crystal  method  binding energy of CO [kJ mol⁻¹]  binding energy of N2 [kJ mol⁻¹]  binding energy of CO2 [kJ mol⁻¹]  largest free sphere diameter [Å]
Cu-[Al]-OFF zeolite with 3 Ge  r²SCAN-D4  152  71.8  45.5  5.9